Computed values

When a Ga atom (bonded to 4 O; 2.83 Å from the defect) at an O vacancy (charge +2; the missing O was bonded to 1 In, 2 Ga and 1 Zn; nearest metals In at 2.2 Å, Zn at 2.4 Å, Ga at 2.5 Å, Ga at 2.8 Å and In at 3.1 Å) in amorphous InGaZnO4 (cooled at 3 K/ps) is calculated with LAK on r2SCAN geometries (remark: such values missed their lab check; a learned potential made the glass), the ⁷¹Ga quadrupole coupling constant (C_Q) is -13.2 MHz.